{"formula": "SrCa2AsN", "sg": "Pnma", "xc": "r²SCAN", "formation energy from the elements [eV atom⁻¹]": -1.2}